DFT results

- diamond cubic Si in #227, complex of substitutional selenium and substitutional sulfur, μ_tot(q = +2) = 0 μB, μ_tot(q = +1) = 1 μB: hybrid DFT (HSE06) (remark: such barriers missed their lab check, and real ones can be far lower) non-radiative electron-capture barrier by Marcus theory, starting from charge state +2 1.35 eV
- monoclinic HfO₂ in #14, complex of a hydrogen interstitial defect and a tungsten substitutional on hafnium, total magnetic moment 1 μB for q = +2 and 2 μB for q = +1, metastable configuration at q = +1: hybrid DFT (HSE06) (remark: the pair isn't bound at some charges; the host also self-traps holes; such barriers missed their lab check, and real ones can be far lower) nonradiative hole capture barrier in the Marcus approximation, charge state +1 before capture 1.35 eV